DFT results

| Formula | Space group | Theory | Density [g/cm³] | Cohesive energy [eV/atom] | observed |
|---|---|---|---|---|---|
| PbAl2O4 | Ama2 | r2SCAN | 5.47 | 5.75 | PbAl2O4 (P21): density 5640 kg/m³ |